First-principles data

| formula | case | theory | remark | result |
|---|---|---|---|---|
| amorphous TiO2 surface with an OH density of 4.1 nm⁻² | reaction O-[C5H13O2Si]* + MoCl5 → O-MoCl4* + [C5H13O2Si]Cl* at a full inhibitor layer of trimethoxy(propyl)silane (bound by Si(nPr)(OMe)3 + H* → SiC5H13O2* + CH4O; 2.0 per nm²), less one molecule per cell,, 1.46 nm² cell, gas at 10 Pa | transition-state theory on optB88-vdW//r2SCAN+rVV10 | not checked against measurements; from a constrained structure, not a true saddle; one patch of a glass that a learned potential made; the true top may be higher; with estimated vibrations | log10 of the rate constant of the reaction from the adsorbed state in s⁻¹ (400 °C) 2.9 |
| a-Si3N4 with 4.3 NH2/nm² and 4.3 NH/nm² | reaction [C2F3O2]* + HfCp(NMe2)3 → NMe2* + [C2F3O2]Hf(C5H5)(NMe2)2 (HfCp(NMe2)3 = (cyclopentadienyl)tris(dimethylamido)hafnium) at a full inhibitor layer of CF3COOH (bound by CF3COOH + NH2* → C2O2F3* + NH3; 3.4 per nm²), 1.16 nm² cell, gas at 10 Pa | transition-state theory on HSE06-D3(BJ)//r2SCAN+rVV10 | not checked against measurements; a higher saddle may lie on the way; its edge-sharing tetrahedra may be unusually reactive; one patch of a glass that a learned potential made; the slab has a lower form; with estimated vibrations | log10 of the rate constant of the reaction from the adsorbed state in s⁻¹ (250 °C) -19.5 |
| amorphous SiO2 with 4.1 OH per nm² | reaction Ru(tmm)(CO)3 → Ru(tmm)(CO)2* + CO (Ru(tmm)(CO)3 = tricarbonyl(trimethylenemethane)ruthenium) at a full inhibitor layer of 2,2,6,6-tetramethyl-3,5-heptanedione (enol) (bound by Hthd + OH* → C11H19O2* + H2O; 1.4 per nm²), less one molecule per cell,, 1.45 nm² cell, gas at 10 Pa | transition-state theory on HSE06-D3(BJ)//r2SCAN+rVV10 | not checked against measurements; from a constrained structure, not a true saddle; one patch of a glass that a learned potential made; the constraint may raise the top; the slab has a lower form; with estimated vibrations | log10 of the rate constant of the reaction from the adsorbed state in s⁻¹ (250 °C) -10.1 |
| Cu2O(100) with 5.6 bridging OH per nm² (a model of copper's native oxide) | reaction [C4H10O3P]* + Ru(tmm)(CO)3 → [C4H10O3P]Ru(tmm)(CO)2* + CO (Ru(tmm)(CO)3 = tricarbonyl(trimethylenemethane)ruthenium) at a full inhibitor layer of butylphosphonic acid (bound by BuPO3H2 + OH* → PC4H10O3* + H2O; 5.6 per nm²), less one molecule per cell,, 1.43 nm² cell, gas at 10 Pa | transition-state theory on HSE06-D3(BJ)//r2SCAN+rVV10 | not checked against measurements; from a constrained structure, not a true saddle; other bonds change too; the reference layer relaxed to a lower form; with estimated vibrations | log10 of the rate constant of the reaction from the adsorbed state in s⁻¹ (250 °C) -34.0 |